{"compound": "monoclinic Ge₂Sn₃", "space_group": "C2/m, #12", "system": "Ge-site Bi (BiGe) (site 1 of 2), 1 in 12", "method": "DFT-PBEsol", "lattice constant a [Å]": 7.694, "cell parameter along the b axis [Å]": 4.439, "unit-cell edge length c [Å]": 18.23, "average of the 4 shortest interatomic distances from the doping site [Å]": 2.890, "atomic volume change ΔΩ/Ω_0 [%]": 2.298}